Simulation summary

BaMg6In2 in P4/mmm by HSE → calculated bandgap energy 0.0 eV
ordered In₀.₂Al₀.₈As₀.₂Sb₀.₈ in R3m, ε = +1.5% along [11-20], all other strain components zero by rSCAN → calculated bandgap energy 0.2 eV
ordered Nb₀.₅Ta₀.₅Al₃ in P4/mmm by HISS → calculated bandgap energy 0.0 eV
Mg4LaCd in P4/mmm by HISS → calculated bandgap energy 0.0 eV
RbBC in P6₃/mmc by HSEsol → calculated bandgap energy 0.6 eV
Nb₄AuAlC₂ in P-6m2 by GGA-PBEsol → calculated bandgap energy 0.0 eV
orthorhombic BaSi₂, +1.6% biaxial (010) strain at constant perpendicular cell length by evGW@r2SCAN → calculated bandgap energy 1.6 eV; vs experimental value: unstrained BaSi2 (orthorhombic, BaSi2 type, Pnma): band gap = 1.3 eV (300 K, indirect; one of two listed values)
Ir₃Cu in R-3m by HSE03 → calculated bandgap energy 0.0 eV
GaAs, +4.5% shear deformation between [001] and [110] by r2SCAN+SOC → calculated bandgap energy 0.7 eV; vs experimental value: unstrained GaAs (ZnS type, F-43m): band gap = 1.35 eV (298 K)
FrCsAt₂ in P4/mmm by r²SCAN → calculated bandgap energy 3.3 eV
SiSn in Pmma, +3.6% biaxial strain in the (001) plane by OFR2 → calculated bandgap energy 0.0 eV
TiSiTa₂C₄ in P2/m, in the TiAlTa₂C₄ lattice by HSE → calculated bandgap energy 0.0 eV
HgGa2Se2 in R-3m by PBEsol0 → calculated bandgap energy 2.6 eV
SrMg₅P₄ in P-3m1 by B3PW91 → calculated bandgap energy 2.3 eV
TiPd₂Cd in P4/mmm by TM → calculated bandgap energy 0.0 eV
InB₃P₂Sb₂ in P-4m2 by HSE → calculated bandgap energy 0.5 eV